Calculated properties

[rev-vdW-DF2 on r2SCAN+rVV10 geometries] one Sr atom on free-standing graphene with a divacancy whose 4 rim atoms are replaced by O (remark: the same calculation in r2SCAN+rVV10 missed its lab check; the highest hop lies on one face, not in the crossing): saddle-point energy for passing through, measured from the free-atom limit = -0.67 eV, ΔETS for passing through the sheet (ref. adatom on pristine sheet) = 0.26 eV
[PBE0-D3(BJ)//ωB97X-D3(BJ)] dissociative electron attachment to gas-phase GeH₃ yielding H⁻ and GeH₂ (remark: not checked against measurements): thermochemical threshold at 0 K = 1.87 eV